DFT results

According to r2SCAN+U, cesium neptunium oxide (CsNp2O7) (Pm) has a theoretical energy gap of 1.37 eV.
At the r2SCAN+rVV10 level, C16H14O10 (P-1) shows a ∂Eg/∂p of -118 meV/GPa, a theoretical derivative of the band gap with respect to ln V of 1.89 eV, a theoretical volume deformation potential of the minimum direct band gap of 2.16 eV and a B of 16.0 GPa.